According to r2SCAN ΔSCF on r2SCAN+rVV10 geometries, an O atom (bonded to C, and to Zr of the surface; O-C 1.27 Å, O-surface Zr 2.20 Å) of intact adsorbed Mo(CO)6 on ZrO2(-111) (monoclinic, clean surface) (coverage 0.75 per nm²) (remark: its lab check passed, but had no case like this) has a binding energy E_b of the oxygen 1s level with respect to the vacuum level of the surface without adsorbates (calibrated to one measured line) of 536.19 eV, an O 1s CLS relative to the substrate component of 1.04 eV, an initial-state contribution to the O 1s core-level shift relative to the substrate peak of 0.35 eV and a final-state (screening) contribution to the O 1s binding energy shift from the substrate line of 0.69 eV.
According to PBEsol on r2SCAN geometries, slip by 1/2[1-11] on the (110) plane in Nb (Im-3m) (remark: not checked against measurements) has a γ_usf with in-plane atomic positions held fixed and relaxation along the plane normal of 706 mJ/m².
According to PBEsol + Boltzmann transport with a constant mean free path, SrAg2Si2 (I4/mmm) (r2SCAN structure) (remark: the same calculation in r2SCAN missed its lab check) has a Hall carrier concentration n_H at 295 K (from the magnitude of the mean R_H) of 12.4 ×10²² cm⁻³ and a Hall mobility per nm of mean free path at 295 K of 0.327 cm2/V·s.
At the a collision-limit estimate on r2SCAN-D4//PBE0-D3(BJ) level, the gas-phase reaction GaCl2(Me-amd) → GaCl2 + Me-amd (Me-amd: N,N'-dimethylacetamidinato) (remark: not checked against measurements) shows a log₁₀ of the upper-bound high-pressure-limit rate coefficient in s⁻¹ at 200 °C of -22.4, a log₁₀ of the upper-bound high-pressure-limit rate coefficient in s⁻¹ at 300 °C of -15.1 and a log₁₀ of the upper-bound high-pressure-limit rate coefficient in s⁻¹ at 400 °C of -9.9.
According to HISS, interstitial O in amorphous In-Zn oxide (In:Zn = 5:1) (at a site where it rests at charge 0 as a peroxide ion, with O bonded to Zn at 2.05 Å, In at 2.30 Å, In at 2.37 Å, and O bonded to In at 2.12 Å, In at 2.23 Å, In at 2.39 Å) (remark: a learned potential made the glass; not checked against measurements, and a related check on crystals missed; a single hole may be bound too weakly; one site in one model; includes a lasting rearrangement of the glass) has a (0/−1) acceptor level below the conduction band of 1.46 eV, a (−1/−2) double acceptor level below the conduction band of 0.68 eV, a (0/−1) acceptor level above the valence band of 1.35 eV and a (−1/−2) double acceptor level above the valence band of 2.12 eV.
According to rev-vdW-DF2, the reaction 4 Ir(acac)3(g) + 5 SiHCl3(g) + 23 H2(g) → Ir4Si5(s) + 12 CH3CHCH2(g) + 12 CH2CO(g) + 15 HCl(g) + 12 H2O(g) (acac: acetylacetonate) (remark: this method missed its lab check, putting depositions too far uphill) has a ΔE_elec of reaction of 16.49 eV, a Gibbs free energy of reaction at 200 °C and 1 bar partial pressure of each gas of -1.11 eV, a Gibbs free energy of reaction at 300 °C and 1 bar partial pressure of each gas of -4.94 eV and a Gibbs free energy of reaction at 400 °C and 1 bar partial pressure of each gas of -8.67 eV.
At the r2SCAN-D4//ωB97X-D3(BJ) level, the electron-impact fragmentation of SiCl3(NH2) gas into the cation SiCl2(NH2)⁺ and the atomic anion Cl⁻ (remark: not checked against measurements) shows a 0 K thermochemical limit for the reaction of 8.15 eV.
According to r²SCAN, the hcp Ru(0001) / about 10 Å of melt-quenched Ta / hcp Ru(0001) junction (the lowest in energy of 3 small samples, listed from the bottom up, close-packed rows parallel) (remark: this method missed its lab check; a learned potential made the glass; the parted faces rebuild; it has moments that may be an artifact) has a W_sep (relaxed) at the weakest rigid cut of 4.48 J/m^2.